DFT results

HSE06-D3(BJ)//r2SCAN+rVV10 predicts that the reaction N-H* + HfCp2Me2 → N-Hf(C5H5)Me2* + CpH (HfCp2Me2 = bis(cyclopentadienyl)dimethylhafnium) on amorphous Si3N4, surface groups: 4.3 NH2/nm² + 4.3 NH/nm² (1.16 nm² cell) (remark: not checked against measurements; its edge-sharing tetrahedra may be unusually reactive; one patch of a glass that a learned potential made; the slab has a lower form) has a reaction energy (from the separated reactants to the adsorbed products) of -0.14 eV, a reaction energy (from the separated reactants to the separated products) of 0.32 eV and a desorption energy of the gaseous product of 0.45 eV. r2SCAN gives N_O in a-InGaZnO4 (cooling rate 270 K/ps) (at an O site originally bonded to Zn at 2.00 Å, Zn at 2.00 Å, In at 2.09 Å, Ga at 2.26 Å, Fermi level at the conduction band minimum, against ½N2 and ½O2) (remark: a learned potential made the glass; not checked against measurements, and a related check on crystals missed; a single hole may be bound too weakly; one site in one model) a formation energy (charge 0) of 4.29 eV. PBEsol on HSE06 geometries gives the Ru interstitial (Ru(i)) in c-Si (charge +1, spin 1/2, about D2d symmetry, nucleus: Si with 4 Si at 2.33 to 2.36 Å, 4.8 Å from the atom with the most spin, mean of 4 alike) a net spin on the atom (in its Voronoi cell) of 0.003 electrons. binary-encounter-Bethe (BEB) theory on Hartree-Fock orbitals with an ωB97M-V threshold predicts that gaseous Se(tBu)Cl (name: (tert-butyl)chloroselenium) (remark: not checked against measurements) has an electron-impact ionization rate coefficient (Maxwellian electrons, kT = 2 eV) of 5.7e-16 m³/s, an electron-impact ionization rate coefficient (Maxwellian electrons, kT = 3 eV) of 4e-15 m³/s, an electron-impact ionization rate coefficient (Maxwellian electrons, kT = 5 eV) of 2.5e-14 m³/s and an electron-impact ionization rate coefficient (Maxwellian electrons, kT = 10 eV) of 1.2e-13 m³/s. HISS gives substitutional F at the O site in a-InGaZnO with In:Ga:Zn = 2:1:1 (at an O site originally bonded to Zn at 1.97 Å, In at 2.16 Å, In at 2.18 Å, In at 2.26 Å) (remark: a learned potential made the glass; not checked against measurements; one site in one model) a reaction energy of filling the O vacancy (negative if favourable) (from ½F2, charge 0 when empty and +1 when filled, Fermi level at the conduction band minimum) of -4.94 eV and a reaction energy of filling the O vacancy (negative if favourable) (from ½F2, charge +2 when empty and +1 when filled, Fermi level at the conduction band minimum) of -5.22 eV. transition-state theory on HSE06-D3(BJ)//r2SCAN+rVV10 gives tricarbonyl(trimethylenemethane)ruthenium adsorbed on a full inhibitor layer of (tert-butyl)(dimethylamino)dimethylsilane (bound by SiMe2(tBu)(NMe2) + H* → SiC6H15* + C2H7N; 2.1 per nm²), less one molecule per cell, on amorphous SiO2 with 4.1 OH per nm² (1.45 nm² cell) (remark: not checked against measurements; one patch of a glass that a learned potential made; the slab has a lower form; with estimated vibrations) a Arrhenius activation energy of molecular desorption (250 °C) of 0.57 eV, a log10 of the rate constant of molecular desorption in s⁻¹ (150 °C) of 10.7, a log10 of the rate constant of molecular desorption in s⁻¹ (250 °C) of 12.0 and a log10 of the rate constant of molecular desorption in s⁻¹ (350 °C) of 12.9. r2SCAN on HSE06 geometries gives the Cu interstitial (Cu(i)) in corundum (Al2O3) (charge 0, spin 1/2, about C1 symmetry, nucleus: Cu with 6 O at 2.01 to 2.35 Å and 2 Al at 2.12 to 2.28 Å, part of the defect, 2.12 Å from the atom with the most spin) (remark: this charge is never the stable one) a net spin on the atom (in its Voronoi cell) of 0.229 electrons. LDA predicts that polar orthorhombic (Pca21) HfO2 with Co on 6.25% of the cation sites and compensating vacancies on 3.12% of the O sites (stress-free, one quasi-random Hf30Co2O62 cell, uniform polarization reversal with oxygen crossing the cation planes, through Pbcm) (remark: not checked against measurements) has a switching barrier of 142.1 meV per formula unit, an energy of the reversed state relative to the start, with the dopants left in place of 0.1 meV per formula unit and a spontaneous polarization (half the charge switched along c) of 65.5 μC/cm². rev-vdW-DF2 with HSE06 band edges gives As on the O site (As(O)) in O2 Zr1 [Pca21] (on the 4a site with 3 Zr + 1 O neighbours at a mean 2.23 Å, with the pure elements as reservoirs) (remark: not checked against measurements) a formation energy with Fermi level in mid gap of 8.41 eV and a most stable charge with Fermi level in mid gap of 1 e. r2SCAN predicts that an additional rhenium atom in the amorphous Ru50Ta50 matrix (relaxed from the largest voids, mean over sites) (remark: this method missed its lab check; a learned potential made the glass; single hops understate the barrier to diffusion) has a barrier of the easiest single hop of 1.49 eV. r2SCAN with HSE06 band edges gives Pt on the Ga site (Pt(Ga)) in CuAu-ordered Ga0.5Al0.5As [P-4m2] (an ordered alloy) (remark: such peaks were too low in GaN) an emission peak if radiative (electron capture at charge 0) of 0.84 eV. rev-vdW-DF2 gives the surface reaction HCOOH(ad) → CHOH(ad) + O(ad) on ethylbenzene-modified Ru(0001) (1.3 molecules nm⁻²) (1.59 nm² cell, PhEt: ethylbenzene) (remark: this method missed its lab check on clean surfaces' barriers; any barrier to entering the layer is left out) an energy of the transition state relative to the gas-phase reactant of -0.24 eV.